crystal	system	method	remark	¹⁷O quadrupolar coupling constant C_Q [MHz]
melt-quenched amorphous InGaZnO4 (quench rate 3 K/ps)	O atom (bonded to 1 In, 1 Ga and 1 Zn; 2.87 Å from the defect) at an O vacancy (charge 0; the missing O was bonded to 2 In and 1 Zn; nearest metals Zn at 1.6 Å, In at 1.9 Å, In at 1.9 Å, Ga at 3.3 Å and Zn at 3.6 Å)	HSE06 on r²SCAN geometries	such values missed their lab check; a learned potential made the glass	4.55